First-principles data

According to r2SCAN, MgVTeO₆ [P-31c] has a B/G ratio of 1.86, a longitudinal sound velocity v_L of 6.64 km s⁻¹, a transverse sound velocity of 3.72 km s⁻¹, an average sound velocity of 4.14 km s⁻¹, a θ_Debye of 554 K and a minimum lattice thermal conductivity κ_min of 1.6 W/mK.
According to r2SCAN, CaZnIn [P6₃/mmc] (remark: metallic, and in good metals electrons carry most of the heat) has a B/G ratio of 1.27, a longitudinal sound velocity v_L of 4.27 km s⁻¹, a transverse sound velocity of 2.65 km s⁻¹, an average sound velocity of 2.92 km s⁻¹, a θ_Debye of 302 K and a minimum lattice thermal conductivity κ_min of 0.64 W/mK.
According to r²SCAN+U, Mg₃FeO₄ [P2₁/m] has a B/G ratio of 1.67, a longitudinal sound velocity v_L of 8.32 km s⁻¹, a transverse sound velocity of 4.80 km s⁻¹, an average sound velocity of 5.33 km s⁻¹, a θ_Debye of 748 K and a minimum lattice thermal conductivity κ_min of 2.2 W/mK.
According to r2SCAN, Mg₂Co₃Si [R-3m] (remark: metallic, and in good metals electrons carry most of the heat) has a B/G ratio of 1.68, a longitudinal sound velocity v_L of 6.61 km s⁻¹, a transverse sound velocity of 3.81 km s⁻¹, an average sound velocity of 4.23 km s⁻¹, a θ_Debye of 533 K and a minimum lattice thermal conductivity κ_min of 1.4 W/mK.
According to r²SCAN+U+rVV10, C4H12CoO9 [Cc] has a B/G ratio of 1.85, a longitudinal sound velocity v_L of 4.63 km s⁻¹, a transverse sound velocity of 2.59 km s⁻¹, an average sound velocity of 2.88 km s⁻¹, a θ_Debye of 423 K and a minimum lattice thermal conductivity κ_min of 1.3 W/mK.
According to r²SCAN+rVV10, ordered Zr₀.₇₅Ti₀.₂₅Se₂ [R-3m] has a B/G ratio of 1.99, a longitudinal sound velocity v_L of 3.29 km s⁻¹, a transverse sound velocity of 1.80 km s⁻¹, an average sound velocity of 2.01 km s⁻¹, a θ_Debye of 203 K and a minimum lattice thermal conductivity κ_min of 0.44 W/mK.
At the r²SCAN+U level, Sr3Mn2HfO9 [P-3m1] shows a B/G ratio of 1.51, a longitudinal sound velocity v_L of 7.23 km s⁻¹, a transverse sound velocity of 4.28 km s⁻¹, an average sound velocity of 4.74 km s⁻¹, a θ_Debye of 620 K and a minimum lattice thermal conductivity κ_min of 1.7 W/mK.
At the r²SCAN+U+rVV10 level, TiSe₂O₅ [C2/c] shows a B/G ratio of 1.55, a longitudinal sound velocity v_L of 4.44 km s⁻¹, a transverse sound velocity of 2.61 km s⁻¹, an average sound velocity of 2.89 km s⁻¹, a θ_Debye of 359 K and a minimum lattice thermal conductivity κ_min of 0.93 W/mK.
According to r2SCAN, CaYGa3 [Cmcm] (remark: metallic, and in good metals electrons carry most of the heat) has a B/G ratio of 1.32, a longitudinal sound velocity v_L of 4.91 km s⁻¹, a transverse sound velocity of 3.02 km s⁻¹, an average sound velocity of 3.33 km s⁻¹, a θ_Debye of 350 K and a minimum lattice thermal conductivity κ_min of 0.76 W/mK.
According to r2SCAN, CuSc5Se8 [F-43m] has a B/G ratio of 3.00, a longitudinal sound velocity v_L of 4.64 km s⁻¹, a transverse sound velocity of 2.23 km s⁻¹, an average sound velocity of 2.51 km s⁻¹, a θ_Debye of 258 K and a minimum lattice thermal conductivity κ_min of 0.60 W/mK.
According to r2SCAN, La₃Mn₂N₅ [Immm] has a B/G ratio of 1.69, a longitudinal sound velocity v_L of 6.25 km s⁻¹, a transverse sound velocity of 3.59 km s⁻¹, an average sound velocity of 3.99 km s⁻¹, a θ_Debye of 486 K and a minimum lattice thermal conductivity κ_min of 1.3 W/mK.
According to r²SCAN+rVV10, Ho₆MnTe₂ [P-62m] (remark: metallic, and in good metals electrons carry most of the heat) has a B/G ratio of 1.68, a longitudinal sound velocity v_L of 3.47 km s⁻¹, a transverse sound velocity of 2.00 km s⁻¹, an average sound velocity of 2.22 km s⁻¹, a θ_Debye of 222 K and a minimum lattice thermal conductivity κ_min of 0.47 W/mK.